Simulation summary

compound; system; functional; remark; result
wurtzite CoO(0001) with 5.7 bridging OH per nm² (a model of cobalt's native oxide); "tricarbonyl(trimethylenemethane)ruthenium adsorbed on a full inhibitor layer of 3-hexyne (bound by hexyne + H* → C6H11*; 2.8 per nm²), less one molecule per cell,, 1.40 nm² cell"; HSE06-D3(BJ)//r²SCAN+rVV10; not checked against measurements; adsorption energy of the intact molecule, negative when bound -0.68 eV
disordered RuO2 layer on Ru(0001), with 3.8 OH per nm² (a model of ruthenium's native oxide); "reaction [C5H7O2]* + Ru(EtCp)2 → EtCp* + [C5H7O2]Ru(EtCp)* (Ru(EtCp)2 = bis(ethylcyclopentadienyl)ruthenium) at a full inhibitor layer of acetylacetone (enol) (bound by Hacac + OH* → C5H7O2* + H2O; 2.5 per nm²), less one molecule per cell,, 1.57 nm² cell, gas at 10 Pa"; transition-state theory on r²SCAN+rVV10; "not checked against measurements; from a constrained structure, not a true saddle; its electronic state is in doubt; one patch of a glass that a learned potential made; with estimated vibrations"; "log10 of the frequency factor for reaction of the adsorbed molecule in s⁻¹ at 250 °C 13.5; log10 k_fwd (k_fwd in s⁻¹, adsorbed reactant) at 250 °C -24.1"
clean (100) surface of TiN; "MoO2Cl2 adsorbed on a full inhibitor layer of pyrrole (bound by pyrrole → C4H4N* + ½ H2; 3.9 per nm²), less one molecule per cell,, 1.78 nm² cell, gas at 10 Pa"; transition-state theory on optB88-vdW//r²SCAN+rVV10; "not checked against measurements; with estimated vibrations"; common logarithm of the fraction of sites occupied by the intact molecule at equilibrium at 400 °C, disregarding reactions 0.0
bare (101̄0) face of ruthenium; "MoO2Cl2 adsorbed on a full inhibitor layer of (dimethylamino)trimethylsilane (bound by SiMe3(NMe2) → SiC5H14N* + ½ H2; 2.2 per nm²), 0.92 nm² cell"; transition-state theory on rev-vdW-DF2//r²SCAN+rVV10; "not checked against measurements; its electronic state is in doubt; r2SCAN+rVV10's magnetism here may be an artefact; with estimated vibrations"; "Ea(molecular desorption, 400 °C) in the Arrhenius rate law 3.28 eV; 250 °C rate constant for desorption as the intact molecule, as log10(k/s⁻¹) -14.2; 400 °C rate constant for desorption as the intact molecule, as log10(k/s⁻¹) -7.2; 550 °C rate constant for desorption as the intact molecule, as log10(k/s⁻¹) -2.7"